{"compound": "AlPO4", "space_group": "I-4", "system": "germanium on the aluminum site, 1 in 5", "method": "GGA-PBE", "remark": "doubtful: it includes the strain energy of another functional's geometry", "ΔE_sub [eV]": 6.09}
{"compound": "TaWN2(11-20) surface", "space_group": "P3m1", "system": "7.6 Å film", "method": "DFT-LDA", "electronic DOS in a window of about ±0.2 eV centered on the Fermi energy [states/eV per atom]": 0.447}
{"compound": "TiCuAl4", "space_group": "P4/nmm", "method": "PET-OMAD-S (machine-learned potential)", "modulus of rigidity (Hill average) [GPa]": 28.41, "Young's modulus (Voigt–Reuss–Hill average) [GPa]": 76.90, "elastic constant C11 [GPa]": 104.3, "elastic constant C12 [GPa]": 81.10, "elastic constant C13 [GPa]": 77.42, "elastic constant C33 [GPa]": 106.2}
{"compound": "MnZn4Se5", "space_group": "R3m", "method": "GGA-PBE", "volume per atom [Å³ per atom]": 24.0}
{"compound": "InGaSeTe", "space_group": "P3m1", "method": "PBE+D3(BJ)", "modulus of rigidity (Hill average) [GPa]": 15.92, "Young's modulus (Voigt–Reuss–Hill average) [GPa]": 39.98, "elastic constant C11 [GPa]": 64.28, "elastic constant C12 [GPa]": 19.72, "elastic constant C13 [GPa]": 13.85, "elastic constant C33 [GPa]": 34.63}
{"compound": "Zr3WRu2Si3", "space_group": "Amm2", "method": "GGA-PBEsol", "volume per atom [Å³ per atom]": 15.8}
{"compound": "β-H2NiO2", "system": "free-standing 2D crystal, 1 layer", "method": "r2SCAN+rVV10", "electron effective mass [m0]": 0.71}
{"compound": "theta-TaN(11-20) surface", "space_group": "P-6m2", "system": "5.9 Å film", "method": "GGA-PBE", "WF [eV]": 4.38, "measured": "TaN (phase not stated): work function 4.3 eV (film, approximate, gate metal)"}
{"compound": "IrPtSi2", "system": "(100) film, about 7 Å thick (on the ordered crystal's own axes), with Ni for the outermost Ir", "method": "r²SCAN", "WF [eV]": 4.79}
{"compound": "Cs2SrV4O12", "space_group": "P4/mmm", "system": "neutral cesium monovacancy, 38-atom cell", "method": "GGA-PBEsol", "computed max. energy gap near E_F [eV]": 2.565, "computed energy gap between occupied and unoccupied states [eV]": 0.000}
{"compound": "Cu2MnSnS4", "space_group": "Fmm2", "method": "r2SCAN+rVV10", "volume per atom [Å³ per atom]": 20.1}
{"compound": "TaWMo2(110) surface", "space_group": "Fm-3m", "system": "9.0 Å film", "method": "GGA-PBE", "remark": "doubtful", "electronic DOS in a window of about ±0.2 eV centered on the Fermi energy [states/eV per atom]": 0.701}